Calculated properties

[DFT (r2SCAN)] Nb1 Pd1 Ru1 in C2/m, no. 12: ε_1 at 633 nm = 4.5, Im(ε) at 633 nm = 38